Simulation summary

Pu2ZnGa3 in No. 166
functional: DFT-HSE06
remark: doubtful: it includes the strain energy of another functional's geometry
energy relative to the composition-weighted average of PuZn2 and PuGa2 in their Fd-3m forms: -64.02 meV atom⁻¹